First-principles data

Formula  System  Functional  Remark  Stable defect charge at E$_{F}$ − E$_{V}$ = 0, with E$_{V}$ that of Ge [e]  Equilibrium defect charge for the Fermi level at E$_{C}$ of Ge [e]
interstitial H near the GeO$_{2}$/Ge(001) interface  0.8 Å into the amorphous GeO2 from interface 1, bonded to 1 O at charge +1, bonded to 1 O at charge -1  DFT-HSE06  one site in one model; shallow levels aren't counted; includes a wider rearrangement of the stack; the H stays a proton, with its electrons on the stack's own atoms  1  -1